Computed values

When BaPdSn3 (I4mm) is calculated with DFT (r2SCAN), the shear modulus is 28 GPa and the Young's modulus is 72 GPa.